DFT results

| Compound | System | Functional | Remark | Result |
|---|---|---|---|---|
| low-density a-InGaZnO₄ (5.24 g/cm³) with interstitial H | sample #8 (168 atoms), Fermi level at the CBM, relative to ½H₂ | DD-PBE0 | a learned potential made the glass; the activation energy is too high, to judge by measurements | sum of the lowest formation energy and the long-range migration barrier, charge +1 1.14 eV |
| hydrogen interstitial defect in amorphous In-Ga-Zn oxide of metal composition In:Ga:Zn = 4:1:1 | sample #6 (174 atoms), Fermi level at the CBM, relative to ½H₂ | DD-PBE0 | a learned potential made the glass; the activation energy is too high, to judge by measurements | sum of the lowest formation energy and the long-range migration barrier, charge +1 0.22 eV |
| oxygen vacancy in amorphous In–Ga–Zn–O (In:Ga:Zn = 2:1:2) | sample #7 (161 atoms), Fermi level at the CBM, relative to ½O₂ | HSE06 hybrid DFT | a learned potential made the glass; not checked against measurements; the highest saddle's energy is only estimated | sum of the lowest formation energy and the long-range migration barrier, charge +2 3.08 eV |
| oxygen vacancy in amorphous In–Ga–Zn–O (In:Ga:Zn = 2:3:1) | sample #2 (174 atoms), Fermi level at the CBM, relative to ½O₂ | DD-PBE0 | a learned potential made the glass; not checked against measurements; the highest saddle's energy is only estimated; corrected for the glass's own relaxation | sum of the lowest formation energy and the long-range migration barrier, charge +2 4.60 eV |
| oxygen vacancy in amorphous In–Ga–Zn–O (In:Ga:Zn = 1:3:6) | sample #3 (154 atoms), Fermi level at the CBM, relative to ½O₂ | DD-PBE0 | a learned potential made the glass; not checked against measurements; the highest saddle's energy is only estimated | sum of the lowest formation energy and the long-range migration barrier, charge +2 5.47 eV |
| interstitial H in amorphous In-Ga-Zn oxide (In:Ga:Zn = 1:4:1) | 174-atom sample no. 7, Fermi level at the conduction band minimum, against ½H2 | HSE06 (relaxed in HSE06) | a learned potential made the glass; the activation energy is too high, to judge by measurements | sum of the lowest formation energy and the long-range migration barrier, charge +1 0.64 eV |
| oxygen vacancy in amorphous In–Ga–Zn–O (In:Ga:Zn = 1:2:1) | sample #3 (171 atoms), Fermi level at the CBM, relative to ½O₂ | DD-PBE0 | a learned potential made the glass; not checked against measurements; the highest saddle's energy is only estimated; corrected for the glass's own relaxation | sum of the lowest formation energy and the long-range migration barrier, charge +2 5.07 eV |
| H interstitial in an amorphous In-Ga mixed oxide (In:Ga = 1:2 by moles of metal) | sample #3 (180 atoms), Fermi level at the CBM, relative to ½H₂ | HISS | a learned potential made the glass; the activation energy is too high, to judge by measurements | sum of the lowest formation energy and the long-range migration barrier, charge +1 0.85 eV |
| oxygen vacancy (V_O) in a-In₂O₃ | sample #1 (180 atoms), Fermi level at the CBM, relative to ½O₂ | HSE06 hybrid DFT | a learned potential made the glass; not checked against measurements; corrected for the glass's own relaxation; a lower path may be missing | sum of the lowest formation energy and the long-range migration barrier, charge +2 1.92 eV |
| interstitial H in amorphous Ga-Zn oxide (Ga:Zn = 5:1) | 174-atom sample no. 1, Fermi level at the conduction band minimum, against ½H2 | r2SCAN meta-GGA | a learned potential made the glass; the activation energy is too high, to judge by measurements | sum of the lowest formation energy and the long-range migration barrier, charge +1 0.59 eV |
| H interstitial in an amorphous Ga-Zn mixed oxide (Ga:Zn = 1:1 by moles of metal) | sample #5 (162 atoms), Fermi level at the CBM, relative to ½H₂ | DD-PBE0 | a learned potential made the glass; the activation energy is too high, to judge by measurements | sum of the lowest formation energy and the long-range migration barrier, charge +1 1.42 eV |
| oxygen vacancy in amorphous In–Ga–Zn–O (In:Ga:Zn = 3:1:1) | sample #8 (168 atoms), Fermi level at the CBM, relative to ½O₂ | DD-PBE0 | a learned potential made the glass; not checked against measurements | sum of the lowest formation energy and the long-range migration barrier, charge +2 3.41 eV |